Calculated properties

| compound | space group | case | functional | average band velocity magnitude at E_F [10⁵ m/s] | E_strain [meV per atom] | avg. in-plane stress (+ = tension) [GPa] |
|---|---|---|---|---|---|---|
| CoNiSnSi | P4mm | (001) in-plane biaxial strain of -1.5%, no out-of-plane cell relaxation | LDA | 3.597 | 7.029 | -5.785 |